Calculated properties

Formula & Space group & System & Theory & Calculated band gap [eV] \\
\hline
BeCaO2 & I-42d & - & HSE & 6.70 \\
TiPt2Al & Fm-3m & - & GW (G0W0 from PBEsol) & 0.00 \\
monoclinic C$_{7}$H$_{4}$Br$_{2}$O & P2$_{1}$/m, monoclinic & - & DD-RSH-CAM & 4.09 \\
tetragonal LaIr$_{2}$Zn$_{2}$ & I4/mmm, tetragonal & shear strain of +1.8% between the [100] and [001] directions & GGA-PBEsol & 0.00 \\
tetragonal YOBr (yttrium oxide bromide) & P4/nmm, tetragonal & - & vdW-DF2 & 4.19 \\
rhombohedral SnSc$_{2}$Se$_{4}$ & R$\bar{3}$m, rhombohedral & - & OFR2 & 0.87 \\
trigonal Ga$_{3}$AlSe$_{3}$S & P3m1, trigonal & ε$_{biax}$ = -0.75% in the (0001) plane & rSCAN & 1.59 \\
Na3VSe4 & Immm & - & r²SCAN & 1.20 \\
In6GaAs7 & R3 & on the lattice of In6GaP7 & r²SCAN & 0.78 \\
Ti6MoFe & I4/mmm & +2.25% uniaxial strain along [001] & GGA-PBEsol & 0.00 \\
tetragonal LaRu$_{12}$ & I4/mmm, tetragonal & - & HSE & 0.00 \\
Rb2SrZn2S4 & C2/m & - & GW (G0W0 from PBE) & 3.64 \\
HfSnPtSe6 & P3m1 & on the lattice of HfSnPtS6 & vdW-DF3-opt2 & 0.00 \\
Ni3Au & P63/mmc & - & HSEsol & 0.00 \\
BiSH & P3m1 & on the lattice of BiSF & HSE06+D3(BJ) & 1.08 \\
GeBiSbSe4 & Pm & Pm order with 56% unlike pairs & sX-LDA & 0.33 \\